a free-standing (111) film of 5 cation layers cut from rhombohedral (R3) HfO2, indexed on a 5.1 × 5.1 × 5.1 Å cell, with 1 HF taken up on each face per 44 Å² cell, faces named by its polarization as cut / r2SCAN+rVV10 (remark: not checked against measurements; the film left that phase as it relaxed, and what it became depends on the search) / mean bond length of F bound to 1 cation (at the polarization's negative face) 1.94 Å / mean Bader charge of F bound to 1 cation (at the polarization's negative face) -0.72 e / mean d(M–O_3c) at the P⁻ surface 2.15 Å / average Bader charge of O bonded to 3 cations at the negative polar face -1.32 e / mean d(M–O_4c) at the P⁻ surface 2.21 Å / average Bader charge of O bonded to 4 cations at the negative polar face -1.34 e